First-principles data

With DFT-PBEsol, we obtain for B at the symmetric (11-24)[1-100] tilt GB in Ru (hcp) (with 1.55 solute atoms per square nanometre) (remark: the same calculation in r2SCAN missed its lab check) an energy change on moving the solute from its most stable bulk Ru site to the most stable segregation site (negative if bound) of -2.52 eV.

With DFT-r2SCAN, we obtain for an O atom (bonded to 4 Ga; 2.77 Å from the defect) at an O vacancy holding one H (charge -1; as H on metal; the missing O was bonded to 3 Ga; nearest metals Ga at 1.6 Å, Ga at 1.6 Å, Ga at 2.1 Å, Ga at 3.3 Å and Ga at 3.4 Å) in amorphous Ga2O3 (remark: not checked against measurements; a learned potential made the glass; metals trap two of the electrons, and in HSE06 such forms are almost never as stable as charge +1; without the cell's charged background, about 0.2 eV higher per unit of positive charge; with the core hole its sign may differ) an O 1s XPS binding energy shift (initial-state approximation) referenced to the mean of all O sites in the defect-free film of 0.09 eV and an initial-state oxygen 1s core-electron binding energy minus that of the same atom without the defect of -0.21 eV.